Calculated properties

[PBE+U] Gd5Pd3Ni6As7 (P-6, no. 174): a-axis length = 10.06 Å, unit-cell parameter c = 4.193 Å